Computed values

At the LDA level, Cl [Pbca] (at 2 GPa) shows a hole mass (harmonic mean over directions) of 1.077 m_e.
According to r²SCAN+rVV10, MoPt3S8 [C2/m] has a density of 6.887 g/cm³, a mean distance to the nearest neighbour of 2.394 Å, a lattice constant a of 21.85 Å, a lattice constant b of 3.486 Å, a lattice constant c of 6.171 Å and a β of the conventional cell of 105.8 °.
According to LAK, Al7Sb5As2 [R3m] has a calculated band gap of 1.07 eV.
At the r2SCAN level, ordered Si0.375Ge0.625 [P-43m] shows a lowest optical phonon at the zone centre (negative if imaginary) of 94.92 cm⁻¹.
At the MACE-MPA-0 (machine-learned potential) level, La2VAlO6 [P4/mmm] shows a bulk modulus of 184 GPa.
According to MS0, MgWCo4Ga2 [P4/mmm] (remark: doubtful) has a reflectance at 589 nm of 52.41 %, a refractive index at 589 nm of 4.320, an extinction coefficient at 589 nm of 2.830, a refractive index at 193 nm of 1.958 and an extinction coefficient at 193 nm of 2.220.
According to SG4, Zr2WRu3Si3 [Amm2] (+3% biaxial strain in the (001) plane, other dimensions held) has a calculated band gap of 0.00 eV.
According to MACE-MPA-0 (machine-learned potential), TiMnS8 [P422] has a lowest optical phonon at the zone centre (negative if imaginary) of 67.59 cm⁻¹.
According to PET-OMat-S (machine-learned potential), Cd5Sn3 [P4/mmm] has an energy of formation of 0.03 eV per atom.
At the r²SCAN+D3(BJ) level, TaWTiS6 [Cm] shows a calculated band gap of 0.00 eV.
According to PBEsol, Zn4AlGaO7 [P6_3/mmc] (+1.5% biaxial strain in the (0001) plane) has a mean electron mass of 0.20 electron masses.
At the r2SCAN level, La6Co2Pd [P-31c] shows a density of 5.917 g/cm³, a mean distance to the nearest neighbour of 2.776 Å, a lattice constant a of 7.133 Å and a lattice constant c of 13.47 Å.
According to PBEsol+U, CoB2O4 [C2/c] (spins 90° spiral) has a largest spin moment on one atom of 2.655 μB.
At the r2SCAN level, Cd6SSe2Te3 [Pmm2] (remark: without LO-TO splitting) shows a top optical phonon of 259 cm⁻¹.
According to BLYP, MnRh2Pb4 [P4/mmm] (remark: not the ground state) has a density of states within about 0.4 eV of the Fermi level of 0.726 states/eV per atom and a largest spin moment on one atom of 3.613 μB.
At the PBEsol level, Ta5Ag3 [C2/m] shows a volume of 17.3 Å³ per atom.
At the PBEsol level, Eu2Co3RuSi4 [C222] shows a net moment of 1.36 μB per atom.
At the SG4 level, Sn5CdTe6 [C2/m] (+3% uniaxial strain along [010]) shows a volume of 30.2 Å³ per atom.
According to B3PW91, HfTi3Si2C6 [P3m1] (+2.4% uniaxial strain along [11-20]) has a calculated smallest direct gap of 1.890 eV.
At the MACE-MPA-0+D3(BJ) (machine-learned potential) level, Sc2TaNbO8 [P2] shows an energy of formation of -3.32 eV per atom.
At the PBEsol level, SrNbSe3 [Pm-3m] shows an energy of formation of -1.07 eV per atom.
At the LDA level, Hf2NbS5Te [P3m1] shows a density of states within about 0.2 eV of the Fermi level of 0.393 states/eV per atom.
At the PBEsol+SOC level, Mg2MnWO6 [P21/c] (spins ferromagnetic) shows a net moment of 0.50 μB per atom.
At the SevenNet-0 (machine-learned potential) level, Pb6S2SeTe3 [C2/m] shows a lowest optical phonon at the zone centre (negative if imaginary) of 27.77 cm⁻¹.